Calculated properties

Within r2SCAN, In₂P₄Sr₃ (Pnnm, #58) is found to have a total (electronic + ionic) dielectric constant of 15.8. CoScSi (Pnma, #62) was studied in r2SCAN, where its spin polarization of the current (negative for minority spin) equals 0.0 %, its lowest Drude plasma frequency in any crystal direction equals 1.12 eV, its ħω_p (largest principal component) equals 1.84 eV, its ρλ equals 39.5 10⁻¹⁶ Ω m², its ρλ along the best axis equals 27.8 10⁻¹⁶ Ω m² and its resistivity times electron mean free path along the axis where the product is largest equals 65.3 10⁻¹⁶ Ω m². CaCl₆Sn₂ (P3̄1m, #162) was studied in r2SCAN, where its net spin moment equals 0.00 μ_B/atom. Within r2SCAN+U, F₅Li₅OV (P4/mmm, #123) is found to have a largest local moment of 2.15 μ_B, a μ_0M_s of 0.00 T and an energy of the lowest non-ferromagnetic order relative to the ferromagnetic state of -213 meV per magnetic atom. Within PBEsol, CuInPt₂ (P4/mmm, #123) is found to have a resistivity ρ at 300 K of 4.0 μΩ cm. Within r2SCAN, OSr (P6̄m2, #187) is found to have a total (electronic + ionic) dielectric constant of 14.8. Measurements on OSr (phase not stated) find a static permittivity of 13.3 (ceramic, at 1 MHz). Within r2SCAN+rVV10, ordered K₀.₅Na₀.₅AlSe₂ (C2, #5) is found to have a ΔH_f of -1.24 eV atom⁻¹. Cl₆CsP (R3̄, #148) was studied in r2SCAN+rVV10, where its net spin moment equals 0.00 μ_B/atom. AuCaZn (Pnma, #62) (wavelength: 633, thickness: 10) was studied in r2SCAN, where its plasma energy (minimum over polarisation directions) equals 4.61 eV, its reflectivity at 633 nm equals 53 %, its Q_LSP (−ε′/ε″) at 633 nm equals 0.21, its L* equals 81, its a* (redness/greenness) equals -3 and its color coordinate b* equals -5. HfRb₂Se₃ (Cmcm, #63) was studied in r2SCAN+rVV10, where its net spin moment equals 0.00 μ_B/atom. ordered PbHf₀.₅Ti₀.₅O₃ (P4mm, #99) was studied in r2SCAN, where its energy separation to the next band at the valence band maximum equals 0.00 eV, its minimum energy separation to the next conduction band for states near the CBM equals 0.09 eV and its minimum splitting between the top two valence bands near the VBM equals 0.00 eV. H₃HfIr (Cmcm, #63) was studied in r2SCAN, where its net spin moment equals 0.00 μ_B/atom.